{"compound": "Si(111), with one F on each top Si atom", "system": "etch step (*Si)3Si• + CF3I(g) → (*Si)3SiI + CF3(g) (the dangling bond taking I from CF3I), 1.15 nm² cell", "method": "RPBE//r2SCAN+rVV10", "remark": "r2SCAN+rVV10 missed its lab check on barriers; no saddle was found; semilocal DFT tends to lower or remove radicals' barriers; the barrier from the intact adsorbed state is unknown", "overall activation energy with desorption included, taken as the largest climb from any state to a later one [eV]": 0.00}
{"compound": "carbon diffusion from below toward the Mo(110) surface", "system": "1.8 C atoms/nm², from the lowest-energy site at a depth of 2.15–4.3 Å to the lowest-energy site within 2.15 Å below the surface", "method": "rev-vdW-DF2", "zero-point-exclusive overall barrier height [eV]": 1.51, "ZPE-corrected barrier minus uncorrected barrier [eV]": -0.04, "attempt frequency at 300 °C [s⁻¹]": 8.7e+12}
{"compound": "amorphous SiO2 functionalized with Si-CH3 at 4.1 groups per nm²", "system": "etch step (*O)3Si(CH3) + HF(g) + NH3(g) → (*O)2SiF(CH3) + *OH + NH3(g) (HF breaking the Si-O back bond, with NH3 as the proton's relay), reaction site: Si, initial bonds to O: 1.61, 1.64 and 1.66 Å, to C: 1.84 Å, bond broken: 1.66 Å, cell area: 1.45 nm²", "method": "RPBE//r2SCAN+rVV10", "remark": "r2SCAN+rVV10 missed its lab check on barriers; a better way to the gas may need less; may include the release of crowding strain; one patch of a glass that a learned potential made; one site of one small amorphous model", "effective barrier (largest energy rise from an earlier to a later state along the pathway, including desorption) [eV]": 0.58}
{"compound": "clean monoclinic HfO2(-111) surface", "system": "etch step *Hf + *OH + HBr(g) → *Hf-Br + H2O(g) (HBr turning OH into H2O; once the site has reacted with 1 HBr), 1.31 nm² surface cell", "method": "rev-vdW-DF2//r2SCAN+rVV10", "remark": "not checked against measurements; other bonds change too", "overall activation energy with desorption included, taken as the largest climb from any state to a later one [eV]": 0.61}
{"compound": "migration of atomic carbon out toward the stepped (211) face of iridium", "system": "carbon at 1.4 atoms/nm², resurfacing from the most favorable site at most 2.15 Å deep to the most favorable surface site", "method": "RPBE on rescaled rev-vdW-DF2 geometries", "zero-point-exclusive overall barrier height [eV]": 0.05}